{"compound": "(30-34) twin boundary in WC-type TaN", "method": "PBEsol", "remark": "not checked against measurements; a lower structure may exist", "grain boundary energy [J/m²]": 2.594}
{"compound": "isolated Cu adatom on Au(111)", "method": "RPBE", "remark": "the same calculation in r2SCAN+rVV10 missed its lab check on metal adatoms", "adatom binding energy relative to the free atom (negative = bound) [eV]": -2.183}
{"compound": "SiO2(101) (α-cristobalite, single SiOH: 4.9 nm⁻²)", "system": "Mg atom (in C16H36MgN4; bonded to 2 N, and to 2 O of the surface) of reacted bis(N,N'-diisopropylacetamidinato)magnesium (turned into C16H36MgN4 (with H2 from the slab, on O)), coverage 0.61 per nm²", "method": "r2SCAN ΔSCF on r2SCAN+rVV10 geometries", "remark": "its lab check passed, but had no case like this; its calibration, in a metal, may not carry over; other products may be lower", "Mg 2p3/2 core-level binding energy (CLBE, from the surface's pre-adsorption vacuum level, aligned to one measured peak) [eV]": 55.72}
{"compound": "InGaZnO4 in the amorphous state", "system": "O atom (bonded to 2 In, 1 Ga and 1 Zn; 2.93 Å from the defect) at an O vacancy (charge 0; the missing O was bonded to 3 In and 1 Ga; nearest metals In at 1.5 Å, In at 2.1 Å, Ga at 2.5 Å, In at 2.8 Å and Ga at 3.5 Å)", "method": "r2SCAN", "remark": "such values missed their lab check; a learned potential made the glass", "NQCC C_Q for ¹⁷O [MHz]": 4.51, "quadrupolar asymmetry parameter ηQ": 0.41}
{"compound": "Rh_4 cluster on the clean α-MoO3(010) surface", "system": "unreacted with the surface", "method": "r2SCAN+rVV10", "remark": "this method missed its lab check; an atom lies within the surface", "energy of the heaped or upright form less the flat-lying form [eV]": -0.28}
{"compound": "isolated system of one neutral nitrogen atom and one neutral manganese atom", "system": "lowest electronic state found, head-on collision, by centre-of-mass energy", "method": "scalar-relativistic LDA", "remark": "not checked against measurements", "turning-point distance for a collision energy of 1000 eV [angstrom]": 0.352, "turning-point distance for a collision energy of 3000 eV [angstrom]": 0.2186}
{"compound": "amorphous In-Ga oxide (In:Ga = 3:1)", "system": "O atom (bonded to 2 In and 1 Ga; 3.47 Å from the defect) at interstitial H (charge -1; as H on metal; nearest metals In at 1.8 Å, In at 2.0 Å, Ga at 2.8 Å, In at 3.0 Å and Ga at 3.7 Å)", "method": "r2SCAN", "remark": "such values missed their lab check; a learned potential made the glass; usually not the lowest form at this charge", "NQCC C_Q for ¹⁷O [MHz]": 5.59, "quadrupolar asymmetry parameter ηQ": 0.09}
{"compound": "Si3N4(0001) (β phase, NH2: 6.0 nm⁻², NH: 6.0 nm⁻²)", "system": "Hf atom (in C3H12HfN3; bonded to 3 N, and to 2 N of the surface) of the adsorbed product of the step N-Hf(NH2)(NEtMe)2* + NH3 → N-Hf(NH2)2(NEtMe)* + HNEtMe (earlier: Hf(NEtMe)4 binds at N-H and loses NEtMe as HNEtMe, then NH3 replaces the grafted group's NEtMe with NH2, releasing HNEtMe), coverage 0.67 per nm²", "method": "PBEsol ΔSCF on r2SCAN+rVV10 geometries", "remark": "its lab check passed, but had no case like this; its calibration, in a metal, may not carry over; the product may have lower forms; less sure for a transition metal in a compound", "Hf 4f7/2 core-level binding energy (CLBE, from the surface's pre-adsorption vacuum level, aligned to one measured peak) [eV]": 19.07}
{"compound": "substitutional Ta at the Rh site of the Σ5 (310)[001] symmetric tilt grain boundary in CsCl-type RhAl", "system": "one solute atom per 0.84 nm²", "method": "RPBE", "remark": "not checked against measurements", "E_seg at the most stable segregation site, relative to a substitutional site in bulk RhAl (negative if bound) [eV]": -1.79}
{"compound": "the reaction cyclo[CCH(O)CH2CH2CCHCH2CH2]* → cyclo[CCH(O)CH2CH2CCHCH2CH]* + H* on Ru(0001)", "method": "rev-vdW-DF2", "remark": "not checked against measurements", "reaction energy E_rxn, non-interacting separate adsorbates [eV]": -0.30}
{"compound": "molybdenum silicide (MoSi2)", "space_group": "I4/mmm", "system": "aluminum atom occupying a molybdenum lattice site (Al_Mo)", "method": "PBEsol + defect scattering theory", "remark": "not checked against measurements; only the initial slope, as a whole at.% may add far less; may not be converged with the cell's size", "direction-averaged residual resistivity per atomic percent in the dilute limit [μΩ cm per at.%]": 176}
{"compound": "amorphous In-Ga-Zn oxide (In:Ga:Zn = 5:1:6)", "system": "H atom (neighbours Zn at 1.68 Å (which has 3 O), In at 1.96 Å (5 O); nearest O at 2.67 and 2.70 Å) at interstitial H (charge -1; as H on metal; nearest metals Zn at 1.7 Å, In at 2.0 Å, In at 2.8 Å, In at 3.0 Å and Zn at 3.1 Å)", "method": "r2SCAN", "remark": "such values missed their lab check, which had only other elements; a learned potential made the glass; usually not the lowest form at this charge", "C_Q (e²qQ/h) of ²H [MHz]": 0.047, "quadrupolar asymmetry parameter ηQ": 0.47}